First-principles data

Calculations on ThCr2Si2-type TlCo2Se2 in I4/mmm, #139 with DFT-r2SCAN yield an electron band mass of 1.10 mₑ.

With DFT-r2SCAN, we obtain for the manganese rhodium germanide Mn3Rh4Ge in I4/mmm, #139 a net magnetization of 1.68 μB/atom.

Calculations on zinc phosphorus triselenide (Zn2P2Se6) in R-3, #148 with GW (G₀W₀@r2SCAN) yield a calculated band gap of 2.45 eV.

With DFT-r2SCAN, we obtain for the copper gold germanide Cu3Au2Ge in Cmmm, #65 an average Bader volume of Cu of 11.4 Å3, an average Bader volume of Au of 18.3 Å3 and an average Bader volume of Ge of 15.4 Å3.

Calculations on Y3Rh8Cu intermetallic in R3m, #160 with DFT-r2SCAN yield a R(450 nm) of 59 %, a R(550 nm) of 67 %, a R(633 nm) of 67 % and a R(650 nm) of 67 %.

Calculations on the rhodium tin arsenide Rh2SnAs in Pmn2_1, #31 with DFT-r2SCAN yield a number of 4s electrons per arsenic atom in filled states of 1.6, an occupied As 4s band center relative to the Fermi level of -11.92 eV, a number of 4p electrons per arsenic atom in filled states of 3.3 and an occupied As 4p band center relative to the Fermi level of -4.42 eV.

Calculations on the manganese cobalt nickel silicide MnCoNiSi in F-43m, #216 with DFT-r2SCAN yield a distance between the nearest cobalt and silicon atoms of 2.46 Å, a distance between the nearest manganese and cobalt atoms of 2.46 Å and a distance between the nearest manganese and nickel atoms of 2.46 Å.

With DFT-r2SCAN, we obtain for Ti3V2Al3 in Immm a mean atomic volume of 15.6 A^3/atom.

Calculations on the strontium indium germanide Sr2In3Ge in Pmm2, #25 with DFT-r2SCAN yield a density of states at the Fermi energy of 0.36 per eV per atom.

Calculations on ordered Bi2Se0.5S2.5 in C2/m, #12 with GW (G₀W₀@r2SCAN) yield a calculated smallest direct gap of 1.08 eV, a Z_VBM of 0.73, a quasiparticle residue at the bottom of the conduction band of 0.77, a calculated E_g^SOC of 0.50 eV and a calculated lowest direct bandgap including spin-orbit interaction of 0.53 eV.

With r2SCAN+rVV10, we obtain for the bismuth aluminum sulfide BiAlS3 in P2_1/c, #14 an elastic modulus c44 of 27.2 GPa, an elastic modulus c55 of 15.4 GPa, an elastic modulus c66 of 22.3 GPa, an elastic modulus c15 of 6.9 GPa, an elastic modulus c25 of -3.0 GPa and an elastic modulus c35 of -3.9 GPa.

Calculations on the iron aluminum germanide Fe7Al4Ge6 in Im-3m, #229 with DFT-r2SCAN yield an elastic modulus c11 of 240 GPa, an elastic modulus c12 of 86.1 GPa and an elastic modulus c44 of 73.3 GPa.